First-principles data

reaction Mo(N(CH3)2)4(g) + 12 HCOOH(g) → Mo(s) + 7 CO2(g) + 10 CO(g) + 12 H2(g) + 3 CH4(g) + 4 NH3(g) / CCSD(T) with measured sublimation enthalpies / reaction enthalpy at 298 K 1.38 eV
reaction Ni(CH2CHCH2)Cp(g) + 21/2 O2(g) → Ni(s) + 8 CO2(g) + 5 H2O(g) / ωB97M(2) with measured sublimation enthalpies (remark: the same calculation in ωB97M-V missed its lab check) / reaction enthalpy at 298 K -45.51 eV
reaction Mo(CO)₆(g) + 6 SiH₂I₂(g) → MoSi₂(s) + 4 SiHI₃(g) + 6 CO(g) + 4 H₂(g) / ωB97M(2) with measured sublimation enthalpies and rev-vdW-DF2's formation energy of the solid (remark: the same calculation in ωB97M-V missed its lab check) / reaction enthalpy at 298 K 1.24 eV
reaction Co(Me-amd)2(g) + 5/7 Si2H6(g) → Co(s) + 10/7 [CH3][N]1[SiH]2[N]([CH3])[C]12[CH3](g) + 8/7 CH2NH(g) + 8/7 CH4(g), Me-amd: N,N'-dimethylacetamidinate / ωB97M(2) with measured sublimation enthalpies (remark: the same calculation in ωB97M-V missed its lab check) / reaction enthalpy at 298 K 0.03 eV